Simulation summary

| compound | symmetry | case | functional | remark | result |
|---|---|---|---|---|---|
| hexagonal Zr6NiGa2 | #189 | - | TM | - | N(E) within ~0.4 eV of EF 1.078 states/eV per atom |
| triclinic AgHgF6 | #2 | - | HISS | - | N(E) within ~0.4 eV of EF 0.111 states/eV per atom |
| TiCr2 | Fd-3m | - | r²SCAN | - | N(E) within ~0.4 eV of EF 0.583 states/eV per atom |
| Mg3YZn3 | P63/m | neutral Y vacancy, 28-atom cell | GGA-PBEsol | - | N(E) within ~0.4 eV of EF 0.459 states/eV per atom |
| Ti2AlN MAX phase | - | Al-site Si, x_Si = 25% | r²SCAN | - | N(E) within ~0.4 eV of EF 0.422 states/eV per atom |
| tetragonal ZrNi2Si2 | #139 | Zr-site Cr, substitution level 1/5 | GGA-PBEsol | - | N(E) within ~0.4 eV of EF 0.599 states/eV per atom; spin polarisation near the Fermi level 0.46 %; cell spin magnetic moment 1.961 μB; largest single-site spin moment (m_max) 2.863 μB |
| hexagonal BaAgBi | #187 | neutral vacant Ag site, supercell of 24 atoms | r²SCAN+SOC | - | N(E) within ~0.4 eV of EF 0.293 states/eV per atom |
| tetragonal ordered SrCu2As0.5Sb1.5 | #115 | - | vdW-DF-cx | - | N(E) within ~0.4 eV of EF 0.303 states/eV per atom |
| monoclinic Zr3TaMn8 | #8 | Mn-site Fe (site 3 of 4), substitution level 1/24 | r²SCAN | doubtful | N(E) within ~0.4 eV of EF 0.800 states/eV per atom; spin polarisation near the Fermi level -5.92 %; cell spin magnetic moment 35.04 μB; largest single-site spin moment (m_max) 3.341 μB |
| kotulskite (PdTe) | #194 | Pd-site Bi, x_Bi = 4.17% | optB86b-vdW | doubtful | N(E) within ~0.4 eV of EF 0.498 states/eV per atom |
| tetragonal Nb4N3 | - | Nb-site Ce (4-fold site), x_Ce = 25% | PBEsol+SOC | - | N(E) within ~0.4 eV of EF 0.888 states/eV per atom |
| hexagonal MoAl5 | #182 | Mo-site Zr, substitution level 1/8 | r²SCAN | - | N(E) within ~0.4 eV of EF 0.222 states/eV per atom |
| orthorhombic Ti4AgCu3Al4 | #38 | - | r²SCAN | - | N(E) within ~0.4 eV of EF 0.512 states/eV per atom; spin polarisation near the Fermi level -0.68 %; largest single-site spin moment (m_max) 1.214 μB |
| Sc5Ag4Sn | P4/mmm | - | r²SCAN | - | N(E) within ~0.4 eV of EF 0.869 states/eV per atom |
| V | Im-3m | Sn substituting for V, 1 in 32 | WC | - | N(E) within ~0.4 eV of EF 1.496 states/eV per atom |
| MnAu2Zn | Fm-3m | - | BEEF-vdW | - | N(E) within ~0.4 eV of EF 0.442 states/eV per atom; spin polarisation near the Fermi level -34.91 %; largest single-site spin moment (m_max) 3.776 μB; MAE (positive for easy axis) 0.000 meV atom⁻¹; E_MCA/V (easy axis positive) 0.000 MJ/m³; atomic orbital magnetic moment (most magnetic element) -0.029 μB |